Relaxed structures from a DFT study of the reaction Bi (second layer) + Si (top layer) → Bi (top layer) + Si (second layer) (direct exchange between the top two layers; the two bonded atoms swap places directly, with no adatom or vacancy to help) on clean Si(001)-2×1

They can include metastable forms and reference structures, such as a clean host or a free molecule. Learned potentials proposed many of the starting structures, and made any amorphous part.

A slab (BiH32Si111, net moment 1 μB), relaxed in r2SCAN+rVV10 with the first 64 atoms held:
144
Lattice="15.3748 0 0 0 15.3748 0 0 0 22.5" pbc="T T F"
H 1.922 0.789 6
H 5.766 0.789 6
H 9.609 0.789 6
H 13.453 0.789 6
H 1.922 3.055 6
H 5.766 3.055 6
H 9.609 3.055 6
H 13.453 3.055 6
H 1.922 4.633 6
H 5.766 4.633 6
H 9.609 4.633 6
H 13.453 4.633 6
H 1.922 6.899 6
H 5.766 6.899 6
H 9.609 6.899 6
H 13.453 6.899 6
H 1.922 8.476 6
H 5.766 8.476 6
H 9.609 8.476 6
H 13.453 8.476 6
H 1.922 10.742 6
H 5.766 10.742 6
H 9.609 10.742 6
H 13.453 10.742 6
H 1.922 12.32 6
H 5.766 12.32 6
H 9.609 12.32 6
H 13.453 12.32 6
H 1.922 14.586 6
H 5.766 14.586 6
H 9.609 14.586 6
H 13.453 14.586 6
Si 1.922 1.922 6.968
Si 5.766 1.922 6.968
Si 9.609 1.922 6.968
Si 13.453 1.922 6.968
Si 1.922 5.766 6.968
Si 5.766 5.766 6.968
Si 9.609 5.766 6.968
Si 13.453 5.766 6.968
Si 1.922 9.609 6.968
Si 5.766 9.609 6.968
Si 9.609 9.609 6.968
Si 13.453 9.609 6.968
Si 1.922 13.453 6.968
Si 5.766 13.453 6.968
Si 9.609 13.453 6.968
Si 13.453 13.453 6.968
Si 0 1.922 8.327
Si 3.844 1.922 8.327
Si 7.687 1.922 8.327
Si 11.531 1.922 8.327
Si 0 5.766 8.327
Si 3.844 5.766 8.327
Si 7.687 5.766 8.327
Si 11.531 5.766 8.327
Si 0 9.609 8.327
Si 3.844 9.609 8.327
Si 7.687 9.609 8.327
Si 11.531 9.609 8.327
Si 0 13.453 8.327
Si 3.844 13.453 8.327
Si 7.687 13.453 8.327
Si 11.531 13.453 8.327
Si 3.919 0.002 9.686
Si 7.68 0.001 9.69
Si 11.591 -0.001 9.686
Si 3.851 3.837 9.677
Si 7.641 3.848 9.692
Si 11.552 3.843 9.682
Si 15.309 3.842 9.677
Si 3.884 7.694 9.671
Si 7.669 7.686 9.687
Si 11.573 7.686 9.693
Si 15.341 7.688 9.68
Si 3.866 11.53 9.689
Si 7.631 11.53 9.687
Si 11.551 11.531 9.681
Si 15.32 11.532 9.677
Si 15.369 15.373 9.681
Si 1.886 3.833 10.938
Si 1.932 7.69 10.934
Si 1.895 11.53 10.943
Si 9.589 11.539 10.945
Si 1.963 15.371 10.94
Si 9.642 0.007 10.961
Si 9.6 3.84 10.963
Si 9.618 7.696 10.978
Si 5.73 3.813 11.125
Si 13.429 3.84 11.138
Si 5.773 7.729 11.113
Si 13.467 7.681 11.144
Si 5.744 11.537 11.149
Si 13.434 11.535 11.126
Si 13.492 15.366 11.127
Si 5.807 0.008 11.152
Si 1.862 5.763 12.245
Si 1.936 1.916 12.271
Si 9.649 1.926 12.292
Si 9.686 5.758 12.275
Si 1.92 9.606 12.267
Si 9.622 9.629 12.285
Si 1.932 13.451 12.27
Si 9.62 13.454 12.276
Si 5.546 5.784 12.422
Si 13.48 1.909 12.525
Si 13.464 9.618 12.528
Si 13.466 13.447 12.537
Si 5.796 1.923 12.585
Si 13.441 5.756 12.553
Si 5.767 9.616 12.569
Si 5.778 13.459 12.559
Si 3.75 1.811 13.812
Si 11.479 1.796 13.783
Si 0.116 2.021 13.795
Si 7.851 1.982 13.827
Si 0.082 5.652 13.803
Si 11.438 5.837 13.834
Si 3.639 5.884 13.79
Si 3.729 9.499 13.805
Si 11.457 9.53 13.798
Si 0.102 9.716 13.8
Si 7.804 9.812 13.815
Si 0.112 13.344 13.798
Si 7.806 13.343 13.805
Si 11.446 13.547 13.793
Si 3.747 13.56 13.807
Bi 7.67 5.644 14.055
Si 2.829 3.828 14.531
Si 0.972 7.684 14.534
Si 2.849 11.534 14.531
Si 10.553 11.542 14.531
Si 8.732 15.335 14.494
Si 0.996 15.37 14.537
Si 10.668 3.782 14.632
Si 8.854 7.926 14.607
Si 10.94 15.361 15.242
Si 0.61 3.836 15.26
Si 3.195 7.692 15.275
Si 11.052 7.717 15.288
Si 0.628 11.53 15.257
Si 8.336 11.579 15.301
Si 3.219 15.371 15.266
Si 8.503 3.522 15.567

A slab (BiH32Si111, net moment 1 μB), relaxed in r2SCAN+rVV10 with the first 64 atoms held:
144
Lattice="15.3748 0 0 0 15.3748 0 0 0 22.5" pbc="T T F"
H 1.922 0.789 6
H 5.766 0.789 6
H 9.609 0.789 6
H 13.453 0.789 6
H 1.922 3.055 6
H 5.766 3.055 6
H 9.609 3.055 6
H 13.453 3.055 6
H 1.922 4.633 6
H 5.766 4.633 6
H 9.609 4.633 6
H 13.453 4.633 6
H 1.922 6.899 6
H 5.766 6.899 6
H 9.609 6.899 6
H 13.453 6.899 6
H 1.922 8.476 6
H 5.766 8.476 6
H 9.609 8.476 6
H 13.453 8.476 6
H 1.922 10.742 6
H 5.766 10.742 6
H 9.609 10.742 6
H 13.453 10.742 6
H 1.922 12.32 6
H 5.766 12.32 6
H 9.609 12.32 6
H 13.453 12.32 6
H 1.922 14.586 6
H 5.766 14.586 6
H 9.609 14.586 6
H 13.453 14.586 6
Si 1.922 1.922 6.968
Si 5.766 1.922 6.968
Si 9.609 1.922 6.968
Si 13.453 1.922 6.968
Si 1.922 5.766 6.968
Si 5.766 5.766 6.968
Si 9.609 5.766 6.968
Si 13.453 5.766 6.968
Si 1.922 9.609 6.968
Si 5.766 9.609 6.968
Si 9.609 9.609 6.968
Si 13.453 9.609 6.968
Si 1.922 13.453 6.968
Si 5.766 13.453 6.968
Si 9.609 13.453 6.968
Si 13.453 13.453 6.968
Si 0 1.922 8.327
Si 3.844 1.922 8.327
Si 7.687 1.922 8.327
Si 11.531 1.922 8.327
Si 0 5.766 8.327
Si 3.844 5.766 8.327
Si 7.687 5.766 8.327
Si 11.531 5.766 8.327
Si 0 9.609 8.327
Si 3.844 9.609 8.327
Si 7.687 9.609 8.327
Si 11.531 9.609 8.327
Si 0 13.453 8.327
Si 3.844 13.453 8.327
Si 7.687 13.453 8.327
Si 11.531 13.453 8.327
Si 3.857 0 9.685
Si 7.62 0 9.68
Si 11.544 0 9.685
Si 15.309 0 9.681
Si 3.903 3.84 9.677
Si 7.676 3.843 9.688
Si 11.584 3.844 9.69
Si 15.356 3.842 9.684
Si 3.863 7.687 9.685
Si 7.635 7.687 9.683
Si 11.561 7.687 9.679
Si 15.314 7.687 9.682
Si 3.903 11.534 9.677
Si 7.677 11.532 9.688
Si 11.584 11.53 9.691
Si 15.356 11.533 9.683
Si 1.887 0 10.94
Si 9.572 0 10.937
Si 1.951 3.843 10.938
Si 1.894 7.688 10.94
Si 9.598 7.688 10.933
Si 1.951 11.532 10.938
Si 9.633 3.856 10.969
Si 9.633 11.52 10.97
Si 5.734 0 11.14
Si 13.423 0 11.139
Si 5.79 3.832 11.129
Si 13.48 3.841 11.139
Si 5.745 7.687 11.137
Si 13.433 7.687 11.143
Si 5.79 11.542 11.128
Si 13.48 11.534 11.138
Si 1.923 1.923 12.266
Si 9.604 1.916 12.276
Si 1.926 5.765 12.266
Si 9.644 5.795 12.28
Si 1.926 9.611 12.265
Si 9.643 9.58 12.281
Si 1.922 13.453 12.267
Si 9.602 13.46 12.277
Si 13.455 1.919 12.548
Si 5.751 5.752 12.528
Si 13.456 5.759 12.545
Si 5.75 9.622 12.527
Si 13.457 9.616 12.545
Si 13.454 13.456 12.548
Si 5.766 1.918 12.552
Si 5.766 13.456 12.551
Si 7.792 5.761 13.74
Si 7.79 9.611 13.742
Si 0.107 1.814 13.803
Si 7.787 1.776 13.819
Si 3.737 2.028 13.802
Si 11.428 2.014 13.804
Si 3.739 5.652 13.802
Si 11.433 5.697 13.795
Si 0.108 5.87 13.796
Si 0.109 9.503 13.797
Si 3.739 9.722 13.801
Si 11.433 9.678 13.794
Si 3.738 13.346 13.802
Si 11.428 13.363 13.805
Si 0.106 13.559 13.803
Si 7.785 13.598 13.819
Si 2.854 0 14.538
Si 0.995 3.843 14.534
Si 8.714 3.776 14.503
Si 2.862 7.687 14.53
Si 0.995 11.53 14.534
Si 8.71 11.597 14.505
Si 10.529 0.001 14.551
Si 10.975 7.688 14.937
Si 10.922 3.85 15.22
Si 0.638 7.686 15.249
Si 10.918 11.526 15.217
Si 0.63 -0.001 15.26
Si 8.303 -0.001 15.304
Si 3.219 3.841 15.265
Si 3.219 11.534 15.265
Bi 8.313 7.685 15.57

A slab (BiH32Si111, net moment 1 μB), relaxed in r2SCAN+rVV10 with the first 64 atoms held:
144
Lattice="15.3748 0 0 0 15.3748 0 0 0 22.5" pbc="T T F"
H 1.922 0.789 6
H 5.766 0.789 6
H 9.609 0.789 6
H 13.453 0.789 6
H 1.922 3.055 6
H 5.766 3.055 6
H 9.609 3.055 6
H 13.453 3.055 6
H 1.922 4.633 6
H 5.766 4.633 6
H 9.609 4.633 6
H 13.453 4.633 6
H 1.922 6.899 6
H 5.766 6.899 6
H 9.609 6.899 6
H 13.453 6.899 6
H 1.922 8.476 6
H 5.766 8.476 6
H 9.609 8.476 6
H 13.453 8.476 6
H 1.922 10.742 6
H 5.766 10.742 6
H 9.609 10.742 6
H 13.453 10.742 6
H 1.922 12.32 6
H 5.766 12.32 6
H 9.609 12.32 6
H 13.453 12.32 6
H 1.922 14.586 6
H 5.766 14.586 6
H 9.609 14.586 6
H 13.453 14.586 6
Si 1.922 1.922 6.968
Si 5.766 1.922 6.968
Si 9.609 1.922 6.968
Si 13.453 1.922 6.968
Si 1.922 5.766 6.968
Si 5.766 5.766 6.968
Si 9.609 5.766 6.968
Si 13.453 5.766 6.968
Si 1.922 9.609 6.968
Si 5.766 9.609 6.968
Si 9.609 9.609 6.968
Si 13.453 9.609 6.968
Si 1.922 13.453 6.968
Si 5.766 13.453 6.968
Si 9.609 13.453 6.968
Si 13.453 13.453 6.968
Si 0 1.922 8.327
Si 3.844 1.922 8.327
Si 7.687 1.922 8.327
Si 11.531 1.922 8.327
Si 0 5.766 8.327
Si 3.844 5.766 8.327
Si 7.687 5.766 8.327
Si 11.531 5.766 8.327
Si 0 9.609 8.327
Si 3.844 9.609 8.327
Si 7.687 9.609 8.327
Si 11.531 9.609 8.327
Si 0 13.453 8.327
Si 3.844 13.453 8.327
Si 7.687 13.453 8.327
Si 11.531 13.453 8.327
Si 3.862 -0.002 9.683
Si 7.633 0.002 9.689
Si 11.543 0 9.688
Si 3.91 3.844 9.684
Si 7.665 3.844 9.684
Si 11.587 3.844 9.683
Si 15.359 3.844 9.685
Si 3.862 7.689 9.683
Si 7.632 7.685 9.689
Si 11.543 7.688 9.688
Si 15.314 7.689 9.678
Si 3.906 11.531 9.678
Si 7.672 11.531 9.683
Si 11.597 11.531 9.679
Si 15.357 11.531 9.687
Si 15.314 15.373 9.678
Si 1.892 -0.001 10.938
Si 1.954 3.844 10.939
Si 9.632 3.843 10.942
Si 1.892 7.688 10.938
Si 1.953 11.531 10.94
Si 9.644 11.53 10.934
Si 9.584 0.012 10.965
Si 9.584 7.674 10.965
Si 5.737 -0.001 11.138
Si 5.792 3.844 11.149
Si 13.476 3.844 11.135
Si 5.737 7.688 11.138
Si 13.428 7.698 11.131
Si 5.79 11.531 11.134
Si 13.48 11.531 11.143
Si 13.428 15.365 11.131
Si 1.923 1.92 12.264
Si 9.575 1.943 12.287
Si 9.575 5.743 12.287
Si 1.922 5.767 12.265
Si 1.921 9.609 12.266
Si 9.612 9.614 12.269
Si 9.612 13.446 12.269
Si 1.921 13.453 12.267
Si 13.471 1.913 12.53
Si 13.47 5.775 12.53
Si 5.76 9.614 12.542
Si 5.76 13.448 12.542
Si 5.768 1.912 12.552
Si 5.768 5.775 12.551
Si 13.449 9.611 12.554
Si 13.449 13.452 12.553
Si 0.111 1.809 13.801
Si 7.792 1.817 13.794
Si 3.739 2.026 13.796
Si 11.44 1.954 13.77
Si 3.739 5.663 13.796
Si 11.439 5.736 13.77
Si 0.11 5.877 13.802
Si 7.792 5.869 13.794
Si 0.105 9.502 13.802
Si 7.787 9.53 13.792
Si 3.736 9.718 13.801
Si 11.422 9.733 13.812
Si 3.737 13.346 13.802
Si 11.422 13.332 13.811
Si 7.787 13.532 13.792
Si 0.105 13.56 13.803
Si 2.851 0 14.536
Si 0.988 3.844 14.534
Si 2.851 7.689 14.535
Si 10.493 7.727 14.534
Si 0.992 11.531 14.534
Si 8.686 11.531 14.535
Si 10.494 15.338 14.534
Si 10.824 3.845 15.006
Si 8.275 7.706 15.217
Si 8.276 15.355 15.217
Si 3.215 3.844 15.25
Si 0.627 7.69 15.264
Si 3.215 11.532 15.261
Si 10.908 11.533 15.286
Si 0.626 15.372 15.265
Bi 8.141 3.844 15.542

A slab (BiH32Si111, net moment 1 μB), relaxed in r2SCAN+rVV10 with the first 64 atoms held:
144
Lattice="15.3748 0 0 0 15.3748 0 0 0 22.5" pbc="T T F"
H 1.922 0.789 6
H 5.766 0.789 6
H 9.609 0.789 6
H 13.453 0.789 6
H 1.922 3.055 6
H 5.766 3.055 6
H 9.609 3.055 6
H 13.453 3.055 6
H 1.922 4.633 6
H 5.766 4.633 6
H 9.609 4.633 6
H 13.453 4.633 6
H 1.922 6.899 6
H 5.766 6.899 6
H 9.609 6.899 6
H 13.453 6.899 6
H 1.922 8.476 6
H 5.766 8.476 6
H 9.609 8.476 6
H 13.453 8.476 6
H 1.922 10.742 6
H 5.766 10.742 6
H 9.609 10.742 6
H 13.453 10.742 6
H 1.922 12.32 6
H 5.766 12.32 6
H 9.609 12.32 6
H 13.453 12.32 6
H 1.922 14.586 6
H 5.766 14.586 6
H 9.609 14.586 6
H 13.453 14.586 6
Si 1.922 1.922 6.968
Si 5.766 1.922 6.968
Si 9.609 1.922 6.968
Si 13.453 1.922 6.968
Si 1.922 5.766 6.968
Si 5.766 5.766 6.968
Si 9.609 5.766 6.968
Si 13.453 5.766 6.968
Si 1.922 9.609 6.968
Si 5.766 9.609 6.968
Si 9.609 9.609 6.968
Si 13.453 9.609 6.968
Si 1.922 13.453 6.968
Si 5.766 13.453 6.968
Si 9.609 13.453 6.968
Si 13.453 13.453 6.968
Si 0 1.922 8.327
Si 3.844 1.922 8.327
Si 7.687 1.922 8.327
Si 11.531 1.922 8.327
Si 0 5.766 8.327
Si 3.844 5.766 8.327
Si 7.687 5.766 8.327
Si 11.531 5.766 8.327
Si 0 9.609 8.327
Si 3.844 9.609 8.327
Si 7.687 9.609 8.327
Si 11.531 9.609 8.327
Si 0 13.453 8.327
Si 3.844 13.453 8.327
Si 7.687 13.453 8.327
Si 11.531 13.453 8.327
Si 3.865 0.001 9.688
Si 7.632 0.001 9.687
Si 11.552 0 9.682
Si 15.319 0 9.677
Si 3.883 3.836 9.671
Si 7.67 3.845 9.686
Si 11.574 3.844 9.693
Si 15.341 3.843 9.68
Si 3.851 7.694 9.677
Si 7.642 7.684 9.692
Si 11.552 7.688 9.682
Si 15.309 7.689 9.677
Si 3.918 11.529 9.686
Si 7.681 11.53 9.69
Si 11.592 11.531 9.686
Si 15.368 11.533 9.681
Si 1.895 0 10.942
Si 1.931 3.839 10.935
Si 1.885 7.697 10.938
Si 1.963 11.534 10.941
Si 9.589 15.368 10.945
Si 9.62 3.836 10.978
Si 9.6 7.692 10.963
Si 9.643 11.525 10.962
Si 5.773 3.803 11.112
Si 13.468 3.849 11.145
Si 5.73 7.718 11.124
Si 13.428 7.691 11.138
Si 13.493 11.541 11.128
Si 5.743 15.368 11.147
Si 13.434 15.371 11.128
Si 5.807 11.521 11.151
Si 1.863 5.767 12.245
Si 1.922 1.923 12.266
Si 9.62 1.904 12.286
Si 9.686 5.774 12.276
Si 1.937 9.614 12.272
Si 9.65 9.606 12.293
Si 1.933 13.455 12.27
Si 9.618 13.453 12.276
Si 5.547 5.747 12.421
Si 13.465 1.913 12.531
Si 13.48 9.622 12.526
Si 13.466 13.459 12.539
Si 5.766 1.914 12.566
Si 13.441 5.776 12.552
Si 5.796 9.607 12.585
Si 5.777 13.446 12.555
Si 7.801 1.719 13.816
Si 0.106 1.81 13.799
Si 3.73 2.031 13.806
Si 11.457 2.003 13.799
Si 3.641 5.649 13.79
Si 11.438 5.697 13.834
Si 0.081 5.877 13.803
Si 0.116 9.508 13.796
Si 7.851 9.545 13.827
Si 3.751 9.719 13.814
Si 11.479 9.736 13.783
Si 3.748 13.346 13.807
Si 11.446 13.364 13.792
Si 0.114 13.561 13.799
Si 7.803 13.56 13.805
Bi 7.67 5.882 14.057
Si 0.974 3.845 14.531
Si 2.829 7.704 14.534
Si 0.997 11.534 14.537
Si 8.729 11.569 14.493
Si 2.856 15.371 14.54
Si 10.544 15.367 14.526
Si 8.858 3.6 14.606
Si 10.669 7.751 14.635
Si 10.938 11.548 15.239
Si 3.195 3.841 15.273
Si 11.055 3.817 15.29
Si 0.609 7.692 15.261
Si 3.219 11.535 15.266
Si 8.327 15.325 15.301
Si 0.632 15.373 15.26
Si 8.501 8.006 15.567

A slab (BiH32Si111, net moment 1 μB), relaxed in r2SCAN+rVV10 with the first 64 atoms held:
144
Lattice="15.3748 0 0 0 15.3748 0 0 0 22.5" pbc="T T F"
H 1.922 0.789 6
H 5.766 0.789 6
H 9.609 0.789 6
H 13.453 0.789 6
H 1.922 3.055 6
H 5.766 3.055 6
H 9.609 3.055 6
H 13.453 3.055 6
H 1.922 4.633 6
H 5.766 4.633 6
H 9.609 4.633 6
H 13.453 4.633 6
H 1.922 6.899 6
H 5.766 6.899 6
H 9.609 6.899 6
H 13.453 6.899 6
H 1.922 8.476 6
H 5.766 8.476 6
H 9.609 8.476 6
H 13.453 8.476 6
H 1.922 10.742 6
H 5.766 10.742 6
H 9.609 10.742 6
H 13.453 10.742 6
H 1.922 12.32 6
H 5.766 12.32 6
H 9.609 12.32 6
H 13.453 12.32 6
H 1.922 14.586 6
H 5.766 14.586 6
H 9.609 14.586 6
H 13.453 14.586 6
Si 1.922 1.922 6.968
Si 5.766 1.922 6.968
Si 9.609 1.922 6.968
Si 13.453 1.922 6.968
Si 1.922 5.766 6.968
Si 5.766 5.766 6.968
Si 9.609 5.766 6.968
Si 13.453 5.766 6.968
Si 1.922 9.609 6.968
Si 5.766 9.609 6.968
Si 9.609 9.609 6.968
Si 13.453 9.609 6.968
Si 1.922 13.453 6.968
Si 5.766 13.453 6.968
Si 9.609 13.453 6.968
Si 13.453 13.453 6.968
Si 0 1.922 8.327
Si 3.844 1.922 8.327
Si 7.687 1.922 8.327
Si 11.531 1.922 8.327
Si 0 5.766 8.327
Si 3.844 5.766 8.327
Si 7.687 5.766 8.327
Si 11.531 5.766 8.327
Si 0 9.609 8.327
Si 3.844 9.609 8.327
Si 7.687 9.609 8.327
Si 11.531 9.609 8.327
Si 0 13.453 8.327
Si 3.844 13.453 8.327
Si 7.687 13.453 8.327
Si 11.531 13.453 8.327
Si 3.863 -0.001 9.684
Si 7.633 0.002 9.688
Si 11.544 -0.001 9.688
Si 3.905 3.842 9.68
Si 7.665 3.843 9.682
Si 11.584 3.844 9.684
Si 15.357 3.843 9.684
Si 3.864 7.688 9.684
Si 7.647 7.684 9.696
Si 11.545 7.686 9.691
Si 15.313 7.689 9.68
Si 3.899 11.533 9.675
Si 7.668 11.534 9.679
Si 11.592 11.531 9.68
Si 15.354 11.532 9.685
Si 15.316 15.372 9.677
Si 1.893 -0.001 10.938
Si 1.952 3.842 10.939
Si 9.627 3.847 10.945
Si 1.893 7.688 10.938
Si 1.95 11.532 10.939
Si 9.635 11.533 10.932
Si 9.584 0.012 10.964
Si 9.595 7.667 10.985
Si 5.74 0 11.141
Si 5.787 3.836 11.139
Si 13.476 3.843 11.136
Si 5.745 7.688 11.135
Si 13.429 7.696 11.138
Si 5.784 11.541 11.124
Si 13.478 11.531 11.142
Si 13.431 15.364 11.128
Si 1.924 1.92 12.265
Si 9.578 1.944 12.28
Si 9.607 5.735 12.311
Si 1.923 5.765 12.263
Si 1.919 9.61 12.265
Si 9.641 9.619 12.264
Si 9.614 13.447 12.272
Si 1.921 13.453 12.267
Si 13.474 1.909 12.525
Si 5.751 5.766 12.538
Si 13.471 5.769 12.536
Si 5.741 9.625 12.526
Si 5.762 13.449 12.546
Si 5.771 1.914 12.555
Si 13.448 9.615 12.557
Si 13.452 13.453 12.551
Si 0.112 1.807 13.802
Si 7.802 1.818 13.79
Si 11.443 1.945 13.757
Si 3.74 2.026 13.798
Si 3.734 5.658 13.797
Si 11.452 5.732 13.791
Si 7.774 5.769 13.774
Si 0.113 5.874 13.799
Si 0.104 9.504 13.8
Si 7.774 9.624 13.751
Si 3.731 9.724 13.802
Si 11.418 9.725 13.803
Si 3.736 13.347 13.802
Si 11.429 13.336 13.814
Si 7.788 13.546 13.801
Si 0.106 13.56 13.803
Si 2.851 0.001 14.536
Si 0.988 3.841 14.535
Si 2.855 7.689 14.532
Si 0.99 11.531 14.537
Si 8.735 11.574 14.548
Si 10.494 15.338 14.529
Si 10.767 7.716 14.805
Si 8.466 7.708 14.861
Si 10.878 3.825 15.022
Si 8.275 15.366 15.226
Si 3.215 3.842 15.254
Si 0.632 7.689 15.257
Si 3.213 11.535 15.263
Si 10.951 11.531 15.287
Si 0.627 15.371 15.269
Bi 8.187 3.809 15.568
